La3Cs3Te5S (Cm) by r2SCAN (remark: doubtful) -> electron effective mass 0.59 m0
NbZnF6 (P312), neutral point defect O_{i}, vs. pure elements, 24 atoms/cell by PBEsol -> defect formation energy -4.10 eV